Formula  Space group  Case  Theory  Remark  Result
Zn3Cu2Pt  P4/mmm  in the PtAu2Zn3 lattice  HSE  without LO-TO splitting  highest optical phonon frequency at Γ 160 cm^-1
AgAl2Se3I  Cm  -  r²SCAN  -  hole effective mass mh* harmonically averaged over directions 1.077 mₑ
PdTe5  P2/m  shear strain of +3.6% between the [100] and [010] directions  r²SCAN  without LO-TO splitting  highest optical phonon frequency at Γ 176 cm^-1
AlYSi2  P-3m1  -  GGA-PBEsol  -  elastic stiffness constant C44 56.12 GPa; ν (Hill average) 0.289; polycrystalline P-wave velocity 6.206 km/s; aggregate shear-wave velocity VS 3.382 km/s; Debye temperature from elastic constants 419.6 K